Simulation summary

crystal; space group; system; functional; surface energy [J/m²]
La3Cu2Sb4; I-42d; (112) surface; r2SCAN; 0.86